Simulation summary

Ca6Te2Se3 in #12
functional: hybrid DFT (HSE06)
mean distance between the tellurium site and the 6 closest atoms: 3.126 Å